According to MACE-MPA-0 (machine-learned potential), Sc4ZrFe5 (P4/mmm) has a lowest optical phonon at the zone centre (negative if imaginary) of 50.83 cm⁻¹. At the HISS level, BaCdO2 (P4/mmm) shows a lowest optical phonon at the zone centre (negative if imaginary) of -207.9 cm⁻¹.